DFT results

orthorhombic Ni5TiBSi2 (Amm2) by MACE-MPA-0 (machine-learned potential) (remark: doubtful: the cell and its end members may not have kept one structure) => enthalpy of mixing ΔH_mix from the P-62m end members Ti6BSi2 and Ni6BSi2 51.73 meV/atom